r²SCAN predicts that ZrCu2Al5 (space group I4/mmm) has a resistivity times mean free path along worst axis of 31.8 ×10⁻¹⁶ Ω m². r²SCAN predicts that NbIn2 (space group P4/mmm) has a resistivity times mean free path along worst axis of 83.7 ×10⁻¹⁶ Ω m². r²SCAN predicts that monoclinic magnesium hafnium tantalum nitride (Mg3Hf2TaN6) (space group C2/m) has a resistivity times mean free path along worst axis of 44.8 ×10⁻¹⁶ Ω m². r²SCAN gives orthorhombic intermetallic NiIr5 (space group Amm2) a resistivity times mean free path along worst axis of 14.8 ×10⁻¹⁶ Ω m². r²SCAN predicts that tetragonal lanthanum manganese rhodium arsenide (La2MnRh4As3) (space group P-4m2) has a resistivity times mean free path along worst axis of 76.4 ×10⁻¹⁶ Ω m². r²SCAN gives tetragonal sodium scandium fluoride (NaSc4F12) (space group I4/mmm) a resistivity times mean free path along worst axis of 235 ×10⁻¹⁶ Ω m² and a spin polarisation of current of 100 %. r²SCAN gives trigonal intermetallic LaScZn2In2 (space group P3m1) a resistivity times mean free path along worst axis of 128 ×10⁻¹⁶ Ω m². r²SCAN predicts that tetragonal praseodymium silver silicide (PrAg2Si2) (space group I4/mmm) has a resistivity times mean free path along worst axis of 21.0 ×10⁻¹⁶ Ω m². r²SCAN gives orthorhombic intermetallic La5PdGa2 (space group Pbam) a resistivity times mean free path along worst axis of 44.5 ×10⁻¹⁶ Ω m². r²SCAN predicts that orthorhombic barium calcium gold silicide (BaCaAuSi3) (space group Fmmm) has a resistivity times mean free path along worst axis of 157 ×10⁻¹⁶ Ω m². r²SCAN predicts that monoclinic intermetallic Sc3ZrNi (space group C2/m) has a resistivity times mean free path along worst axis of 27.8 ×10⁻¹⁶ Ω m² and a spin polarisation of current of 7 %. r²SCAN predicts that orthorhombic intermetallic La3Pd4Sn4 (space group Immm) has a resistivity times mean free path along worst axis of 28.1 ×10⁻¹⁶ Ω m². r²SCAN predicts that orthorhombic intermetallic Zr3Pt3Zn2Al (space group Amm2) has a resistivity times mean free path along worst axis of 38.4 ×10⁻¹⁶ Ω m². r²SCAN predicts that tetragonal lanthanum platinum silicide (LaPt2Si2) (space group P4/nmm) has a resistivity times mean free path along worst axis of 42.1 ×10⁻¹⁶ Ω m². r²SCAN predicts that hexagonal La10Si3Sb3 (space group P-62m) has a resistivity times mean free path along worst axis of 40.1 ×10⁻¹⁶ Ω m² and a spin polarisation of current of 43 %. r²SCAN predicts that orthorhombic intermetallic La3Pd5 (space group Cmcm) has a resistivity times mean free path along worst axis of 26.1 ×10⁻¹⁶ Ω m². r²SCAN gives rhombohedral silver chromium fluoride (Ag6CrF12) (space group R-3) a resistivity times mean free path along worst axis of 385 ×10⁻¹⁶ Ω m² and a spin polarisation of current of 100 %. r2SCAN+rVV10 predicts that Y8PdGe3Te4 (space group R-3m) has a resistivity times mean free path along worst axis of 51.4 ×10⁻¹⁶ Ω m². r²SCAN gives CaLaPd2P2 (space group P-3m1) a resistivity times mean free path along worst axis of 769 ×10⁻¹⁶ Ω m². r²SCAN gives tetragonal barium platinum tin antimonide (BaPt2SnSb) (space group P4/nmm) a resistivity times mean free path along worst axis of 27.8 ×10⁻¹⁶ Ω m². r2SCAN+rVV10 gives Ac2Ga2S (space group R-3m) a resistivity times mean free path along worst axis of 35.7 ×10⁻¹⁶ Ω m². r²SCAN predicts that Hf2Al3Si2 (space group C2/m) has a resistivity times mean free path along worst axis of 17.3 ×10⁻¹⁶ Ω m². r²SCAN predicts that monoclinic lanthanum nickel carbide (LaNiC2) (space group Cc) has a resistivity times mean free path along worst axis of 32.6 ×10⁻¹⁶ Ω m². r²SCAN gives ZrPtGe (space group Pnma) a resistivity times mean free path along worst axis of 228 ×10⁻¹⁶ Ω m². r²SCAN gives tetragonal intermetallic ScTi3Rh12 (space group P4/mmm) a resistivity times mean free path along worst axis of 9.83 ×10⁻¹⁶ Ω m². r2SCAN+rVV10 gives BiGe5Te4 (space group I4/mmm) a resistivity times mean free path along worst axis of 32.6 ×10⁻¹⁶ Ω m². r2SCAN+rVV10 gives La5Zn2O2 (space group Ima2) a resistivity times mean free path along worst axis of 51.8 ×10⁻¹⁶ Ω m². r²SCAN predicts that Ca2Rh5Ga2Ge (space group P4/mbm) has a resistivity times mean free path along worst axis of 34.2 ×10⁻¹⁶ Ω m². r²SCAN predicts that tetragonal scandium nickel silicide (ScNi4Si2) (space group P42/mnm) has a resistivity times mean free path along worst axis of 14.7 ×10⁻¹⁶ Ω m². r²SCAN gives orthorhombic intermetallic NiPd14Zn (space group Amm2) a resistivity times mean free path along worst axis of 14.2 ×10⁻¹⁶ Ω m² and a spin polarisation of current of 21 %. r²SCAN gives hexagonal calcium nickel aluminum germanide (Ca3NiAl3Ge2) (space group P-62m) a resistivity times mean free path along worst axis of 30.0 ×10⁻¹⁶ Ω m². r²SCAN gives rhombohedral barium platinum selenide (Ba6Pt2Se) (space group R3) a resistivity times mean free path along worst axis of 67.1 ×10⁻¹⁶ Ω m².